Calculated properties

## a free-standing (101) film of 4 cation layers cut from anatase (I41/amd) TiO2, 2×1 cell, with 1 NH3 taken up on each face per 39 Å² cell
r2SCAN+rVV10 results
remark: not checked against measurements; sensitive to the arrangement of H
average bond length of 1-fold cation-coordinated NH3 at the termination with the higher vacuum level: 2.29 Å
mean q_Bader of NH3 bound to 1 cation (face with higher E_vac): 0.09 e
⟨dM–O⟩ for μ_2-O at the higher-E_vac surface: 1.85 Å
mean QTAIM charge of O coordinated by 2 cations at the surface with the higher vacuum level: -1.09 e
⟨dM–O⟩ for μ_3-O at the higher-E_vac surface: 1.97 Å
mean QTAIM charge of O coordinated by 3 cations at the surface with the higher vacuum level: -1.20 e

## unsupported 6-cation-layer Hf0.5Zr0.5O2 (100) slab cleaved from the monoclinic P21/c phase, Hf planes alternating with Zr planes, NH3 coverage: 2 per 27 Å² cell on each face
r2SCAN+rVV10 results
remark: not checked against measurements
mean metal–ligand bond length of surface NH3 species attached to 1 metal centre: 2.35 Å
average net charge from Bader analysis of surface NH3 coordinated to 1 metal center: 0.04 e
⟨M–O⟩ bond length of 2-coordinated surface O atoms: 2.04 Å
mean net Bader charge of surface O coordinated to 2 metal atoms: -1.29 e
⟨M–O⟩ bond length of 4-coordinated surface O atoms: 2.23 Å
mean net Bader charge of surface O coordinated to 4 metal atoms: -1.36 e

## a free-standing (001) film of 6 cation layers cut from tetragonal (P42/nmc) ZrO2, indexed on a 3.6 × 3.6 × 5.2 Å cell, with 2 NH3 taken up on each face per 26 Å² cell
r2SCAN+rVV10 results
remark: not checked against measurements; it may have no barrier to the lower form; only metastable
mean metal–ligand bond length of surface NH3 species attached to 1 metal centre: 2.49 Å
average net charge from Bader analysis of surface NH3 coordinated to 1 metal center: 0.01 e
⟨M–O⟩ bond length of 2-coordinated surface O atoms: 2.05 Å
mean net Bader charge of surface O coordinated to 2 metal atoms: -1.31 e
⟨M–O⟩ bond length of 3-coordinated surface O atoms: 2.16 Å
mean net Bader charge of surface O coordinated to 3 metal atoms: -1.35 e

## a free-standing (100) film of 6 cation layers cut from monoclinic (P21/c) HfO2, with 1 NH3 taken up on each face per 27 Å² cell
r2SCAN+rVV10 results
remark: not checked against measurements
mean metal–ligand bond length of surface NH3 species attached to 1 metal centre: 2.31 Å
average net charge from Bader analysis of surface NH3 coordinated to 1 metal center: 0.08 e
⟨M–O⟩ bond length of 2-coordinated surface O atoms: 1.99 Å
mean net Bader charge of surface O coordinated to 2 metal atoms: -1.25 e
⟨M–O⟩ bond length of 4-coordinated surface O atoms: 2.22 Å
mean net Bader charge of surface O coordinated to 4 metal atoms: -1.37 e